When NF3 adsorbed on bare bixbyite In2O3(111) (coverage 0.56 per nm², intact) is calculated with rev-vdW-DF2//r²SCAN+rVV10 (remark: not checked against measurements; at best metastable, as a reacted form is lower in r2SCAN+rVV10), the E_ads (negative for stable adsorption) is -0.27 eV.

We ran HSE06-D3//r²SCAN+rVV10 on hydroxylated monoclinic HfO2(-111) (2.3 terminal OH and 2.3 bridging OH per nm²) with adsorbed CH2F2 (intact molecule, surface coverage 0.76 nm^-2) (remark: not checked against measurements) and found that its E_ads (negative for stable adsorption) is -0.65 eV.